DFT results

compound & space group & case & theory & remark & result \\
\hline
LaZnGa3 & - & (100) film, about 9 Å thick, with Al for the outermost Ga & DFT (r2SCAN) & doubtful & density of states N(E) averaged over approximately E$_{F}$ ± 0.2 eV 0.459 states/eV per atom \\
Mg$_{2}$Cd$_{2}$HgTe$_{5}$ & Imm2 & (100) slab, 6.9 Å thick film & WC & doubtful: it includes the strain energy of another functional's geometry & surface energy per unit area 0.35 J/m2 \\
NaHF$_{2}$ & Pnnm & (001) slab, 10.3 Å thick film & DFT-LDA & doubtful: it includes the strain energy of another functional's geometry & surface energy per unit area 0.53 J/m2 \\
BeCN$_{2}$ & I$\bar{4}$m2 & (100) slab, 5.9 Å thick film & r2SCAN+rVV10 & - & ionisation energy 6.25 eV \\